Formula & Symmetry & Theory & Remark & Energy of formation [eV per atom] & observed \\
\hline
tetragonal CaRhIrSn2 & P4/nmm & r²SCAN & - & -0.60 & - \\
tetragonal Mg4ZrZn5 & P4/mmm & r2SCAN+D3(BJ) & doubtful: it includes the strain energy of another functional's geometry & -0.14 & - \\
tetragonal Al4SnSiTe2 & I-4 & GGA-PBEsol & - & -0.07 & - \\
TiVAl2 & P4/mmm & GGA-PBEsol & - & -0.30 & - \\
monoclinic W2V2S5Te3 & Pm & r2SCAN+D3(BJ) & - & -0.69 & - \\
monoclinic CuAs7PS7Br & P21/c & MACE-MPA-0+D3(BJ) (machine-learned potential) & - & -0.22 & - \\
monoclinic Pd2AsTe & P21/c & r2SCAN+D3(BJ) & - & -0.34 & - \\
orthorhombic Pt3Ni7 & Pmm2 & DFT-LDA & doubtful: it includes the strain energy of another functional's geometry & 0.03 & Pt0.3Ni0.7 (alloy, Fm-3m): formation enthalpy = -7.811 kJ/mol (298 K, solid solution, from solid Pt and Ni) \\